MoFe₂Al(110) surface in Fm3̄m, No. 225, 10.2 Å slab by PBEsol (remark: not the ground state) -> DOS near EF (about ±0.2 eV) 0.744 states/eV per atom, near-EF spin polarization -21.53 %, largest atomic spin magnetic moment 0.725 μ_B
Ti4C3O in Cmmm, B substituting for C (site 2 of 2), 1 in 12 by r2SCAN+SOC -> DOS near EF (about ±0.4 eV) 0.305 states/eV per atom
NaCa3Bi2H in Immm by PBEsol -> bulk modulus B 37 GPa
SrCu₃Si₂ in P6₃/mmc, No. 194 by PET-MAD-S 1.6 (machine-learned potential) -> min. optical phonon freq. at Γ (imag. as negative) 21.48 cm^-1
LaScPt₂Ge₂(101̄0) surface in P3̄m1, No. 164, 11.3 Å slab by r2SCAN (remark: doubtful: it includes the strain energy of another functional's geometry) -> γ_surf 1.73 J m⁻²
Hf₂Mo₃Si₄(010) surface in P2₁/c, No. 14, 13.4 Å slab by r2SCAN+SOC -> DOS near EF (about ±0.2 eV) 0.506 states/eV per atom
Ba5Ca in Amm2, (010) surface, 6.4 Å film by PBEsol (remark: doubtful: the cells may differ in a second way, such as a distortion that only some of them made, so their differences needn't come from the stated change) -> DOS near EF (about ±0.2 eV) 1.699 states/eV per atom
Ag₄SiSe₄(010) surface in Cm, No. 8, 13.2 Å slab by vdW-DF-cx -> WF 5.49 eV
Ti₆N₂O(101̄0) surface in P3̄1m, No. 162, 17.8 Å slab by vdW-DF3-opt2 (remark: doubtful: it includes the strain energy of another functional's geometry) -> γ_surf 2.88 J m⁻²
Hg₄SeS₃ in Pm, No. 6 by r2SCAN+D3(BJ) -> hole eff. mass (directional harmonic avg.) 0.785 m_0, modulus of rigidity (Hill average) 10.55 GPa, Young's modulus (Voigt–Reuss–Hill average) 27.58 GPa, νH 0.308
La₃Pt₂NiZn₃ in P6̄2m, No. 189 by mBEEF -> DOS near EF (about ±0.4 eV) 0.638 states/eV per atom
V₂CoNi₂Si₄ in P3m1, No. 156, Au_Ni defect (next to 2 Si and 6 V), sublattice concentration 1/8 by PBEsol -> a 3.671 Å, lattice parameter c 10.41 Å, average distance from the dopant site to its 8 nearest neighbors 2.737 Å, relative variation of the volume per atom 2.135 %
Hf6In2N in P-3m1, (10-10) surface, 10.8 Å film by PBEsol -> DOS near EF (about ±0.2 eV) 1.093 states/eV per atom
La₂Pd₆Zn(101̄0) surface in P3̄m1, No. 164, 9.9 Å slab by HSE06 -> calculated bandgap energy 0.00 eV
Eu₂H₃Br in P3̄m1, No. 164 by r2SCANh (remark: doubtful) -> calculated largest Eg near the Fermi energy 0.660 eV, calculated HOMO-LUMO gap 0.660 eV
Cd₂HgSSe₂(010) surface in Cmc2₁, No. 36, 7.4 Å slab by HSE06 -> γ_surf 0.23 J m⁻²
MgZr₂In(100) surface in I4/mmm, No. 139, 6.5 Å slab by PBEsol -> WF 3.78 eV
Ba2ZrTiO6 in Fm-3m, neutral Li interstitial, 40-atom cell, from the pure elements by r2SCAN -> energy of formation 1.20 eV
Ca2MgZn3 in P63/mmc, Cu substituting for Mg, 1 in 6 by r2SCAN -> DOS near EF (about ±0.4 eV) 0.502 states/eV per atom
Sc5In4Ga in P4/mmm, (101) surface, 9.4 Å film by HSE06 -> calculated bandgap energy 0.00 eV
NaLiH₂S₂ in C2, No. 5 by SOGGA -> calculated largest Eg near the Fermi energy 3.235 eV, calculated HOMO-LUMO gap 3.235 eV
MnFeRh₄Al₂ in P4/mmm, No. 123 by r2SCAN -> DOS near EF (about ±0.4 eV) 0.188 states/eV per atom, near-EF spin polarization 50.39 %, largest atomic spin magnetic moment 3.847 μ_B
Co₂Ag₂Cu in C2/m, No. 12 by PBEsol -> shortest nearest-neighbor distance 2.309 Å
Ge₃As₂P in C2/m, No. 12 by MACE-MPA-0+D3(BJ) (machine-learned potential) -> bulk modulus B 51 GPa